Crystal  Space group  System  observed  Method  Remark  Result
trigonal TaWSi₂C₄  P3m1, #156  -1.6% biaxial strain in the (0001) plane  -  r2SCAN  -  lattice constant a 3.118 Å; lattice constant c 11.09 Å; density 8.346 g/cm³; mean distance to the nearest neighbour 1.936 Å; shortest distance from Ta to its first shell of neighbours 2.042 Å; longest distance from Ta to its first shell of neighbours 2.160 Å
monoclinic Na₂H₂OSe  Pm, #6  at 12 GPa  -  LDA  -  lattice constant a 3.354 Å; lattice constant b 3.575 Å; lattice constant c 5.625 Å; density 3.570 g/cm³; mean distance to the nearest neighbour 1.558 Å; shortest distance from H to its first shell of neighbours 0.977 Å
double perovskite MgGd₂IrO₆  -  -  -  PBE+U  -  lattice constant a 5.394 Å; lattice constant b 5.759 Å; lattice constant c 9.410 Å; β of the conventional cell 124.5 °
tetragonal ordered In₀.₅Al₀.₅As₀.₅Sb₀.₅  P4̄m2, #115  -  -  r2SCAN  -  lattice constant a 4.331 Å; lattice constant c 12.28 Å; density 4.882 g/cm³; mean distance to the nearest neighbour 2.609 Å
hexagonal W₅Ge₃  P6₃/mcm, #193  +0.75% biaxial strain in the (0001) plane  -  PBEsol  -  lattice constant a 7.420 Å; lattice constant c 5.116 Å; density 15.48 g/cm³; mean distance to the nearest neighbour 2.557 Å; shortest distance from W to its first shell of neighbours 2.557 Å; longest distance from W to its first shell of neighbours 3.222 Å
La3NdCr4O12  Pm  -  -  PBE+U  -  lattice constant a 5.541 Å; lattice constant b 7.860 Å; lattice constant c 5.604 Å; β of the conventional cell 90.00 °
tetragonal Re₃Mn₃In₂C₂  P4mm, #99  +0.5% biaxial strain in the (110) plane  -  PBEsol  not the ground state  lattice constant a 4.036 Å; lattice constant c 8.034 Å; density 12.39 g/cm³; mean distance to the nearest neighbour 2.145 Å; shortest distance from Mn to its first shell of neighbours 1.892 Å; longest distance from Mn to its first shell of neighbours 2.019 Å
LiV2O2F3  Cc  -  -  PBE+U  -  lattice constant a 10.67 Å; lattice constant b 5.143 Å; lattice constant c 7.145 Å; β of the conventional cell 110.8 °
monoclinic Ag₂CuSn  P2₁/m, #11  -  -  PBEsol  -  lattice constant a 4.881 Å; lattice constant b 4.575 Å; lattice constant c 6.012 Å; density 9.847 g/cm³; mean distance to the nearest neighbour 2.741 Å; β of the conventional cell 90.20 °
tetragonal In₂Te₅  I4/m, #87  -  -  PBEsol  -  lattice constant a 7.985 Å; lattice constant c 7.292 Å; density 6.197 g/cm³; mean distance to the nearest neighbour 2.856 Å; shortest distance from In to its first shell of neighbours 2.829 Å; longest distance from In to its first shell of neighbours 2.829 Å
trigonal ordered CuIn₀.₅Ga₀.₅O₂  P3̄m1, #164  -  -  PBEsol  -  lattice constant a 3.136 Å; lattice constant c 11.52 Å; density 6.358 g/cm³; mean distance to the nearest neighbour 1.895 Å
hexagonal MoSiC₂  P6₃mc, #186  +1% biaxial strain in the (0001) plane  -  PBE  -  lattice constant a 3.145 Å; lattice constant c 11.12 Å; density 5.161 g/cm³; mean distance to the nearest neighbour 1.947 Å; shortest distance from Si to its first shell of neighbours 1.901 Å; longest distance from Si to its first shell of neighbours 1.954 Å
SnGeSb4Te8  P2/m  +0.75% uniaxial strain along [100]  -  rev-vdW-DF2  -  lattice constant a 7.577 Å; lattice constant b 4.319 Å; lattice constant c 13.90 Å; density 6.302 g/cm³; mean distance to the nearest neighbour 3.034 Å; shortest distance from Sb to its first shell of neighbours 3.018 Å
rhombohedral PtCo₃SiS₂  R3̄m, #166  at 15 GPa  -  PBEsol  -  lattice constant a 4.770 Å; lattice constant c 12.81 Å; density 9.161 g/cm³; mean distance to the nearest neighbour 2.229 Å; shortest distance from Co to its first shell of neighbours 2.136 Å; longest distance from Co to its first shell of neighbours 2.136 Å
YMn3Nb3Ge6  P6mm  +0.8% biaxial strain in the (0001) plane  -  PBEsol  -  lattice constant a 5.424 Å; lattice constant c 8.304 Å; density 7.599 g/cm³; mean distance to the nearest neighbour 2.564 Å; shortest distance from Nb to its first shell of neighbours 2.712 Å; longest distance from Nb to its first shell of neighbours 2.814 Å
2H-TaS2  P63/mmc  -  a = 3.315 Å (2H), density 6.86 g/cm³ (hexagonal)  PBE+D3(BJ)  -  lattice constant a 3.300 Å; lattice constant c 11.74 Å; density 7.351 g/cm³; mean distance to the nearest neighbour 2.467 Å